{"compound": "Na4OBr2", "space_group": "I4/mmm, tetragonal", "system": "(001) surface plane, 21.8 Å thick", "method": "PBE", "remark": "doubtful: it includes the strain energy of another functional's geometry", "γ_surf [J m-2]": 0.1}
{"compound": "TiTaSiGe", "space_group": "Pmmn", "system": "(100) surface, 3.6 Å film", "method": "PBEsol", "remark": "doubtful: it includes the strain energy of another functional's geometry", "γ_surf [J m-2]": 2.0}
{"compound": "cubic vanadium(IV) carbide", "system": "(001) surface plane, 14.6 Å thick", "method": "PBE", "γ_surf [J m-2]": 1.2, "lab value": "VC (Fm-3m): mean surface energy = 1.35 J/m²"}
{"compound": "Fe3C2", "space_group": "I4/mmm", "system": "(110) surface, 4.0 Å film", "method": "SevenNet-l3i5 (machine-learned potential)", "γ_surf [J m-2]": 0.6}
{"compound": "Ge2Sc2SeTe4", "space_group": "Cm, monoclinic", "system": "(010) surface plane, 5.8 Å thick", "method": "PET-OMat-S (machine-learned potential)", "γ_surf [J m-2]": 0.1}
{"compound": "aluminum(III) oxide", "space_group": "R-3, rhombohedral", "system": "(11-20) surface plane, 9.6 Å thick", "method": "r²SCAN+D4", "remark": "doubtful: it includes the strain energy of another functional's geometry", "γ_surf [J m-2]": 2.2, "lab value": "Al2O3 (phase not stated): mean surface energy = 0.905 J/m² (face)"}
{"compound": "Si3Ge2C3", "space_group": "Fmm2, orthorhombic", "system": "(110) surface plane, 4.7 Å thick", "method": "PBEsol", "γ_surf [J m-2]": 1.4}
{"compound": "HfWO4", "space_group": "Cmmm", "system": "(100) surface, 10.2 Å film", "method": "RPBE", "γ_surf [J m-2]": 0.8}
{"compound": "Zn2SeTe", "space_group": "P3m1, trigonal", "system": "(11-20) surface plane, 8.3 Å thick", "method": "RPBE", "γ_surf [J m-2]": 0.2}
{"compound": "CsAg3S2", "space_group": "C2/m, monoclinic", "system": "(100) surface plane, 7.3 Å thick", "method": "PET-OMAD-S+D3(BJ) (machine-learned potential)", "γ_surf [J m-2]": 0.9}
{"compound": "Ta2WMo2", "space_group": "C2/m, monoclinic", "system": "(100) surface plane, 6.5 Å thick", "method": "EAM (force field)", "γ_surf [J m-2]": 2.4}
{"compound": "orthorhombic Cu2GeSe3", "space_group": "Imm2", "system": "(100) surface, 8.1 Å film", "method": "PET-OMat-S (machine-learned potential)", "γ_surf [J m-2]": 0.3}
{"compound": "CsCNS", "space_group": "Pnma", "system": "(100) surface, 4.0 Å film", "method": "SevenNet-0 (machine-learned potential)", "γ_surf [J m-2]": 0.1}
{"compound": "fluorite cadmium difluoride", "system": "(111) surface plane, 9.3 Å thick", "method": "PBEsol", "γ_surf [J m-2]": 0.4}
{"compound": "ZrOSe", "space_group": "P213, cubic", "system": "(001) surface plane, 8.7 Å thick", "method": "PBE", "remark": "doubtful: it includes the strain energy of another functional's geometry", "γ_surf [J m-2]": 1.1}
{"compound": "WZ aluminium arsenide", "system": "(10-10) surface plane, 10.4 Å thick", "method": "r²SCAN+D4", "remark": "doubtful: it includes the strain energy of another functional's geometry", "γ_surf [J m-2]": 0.9}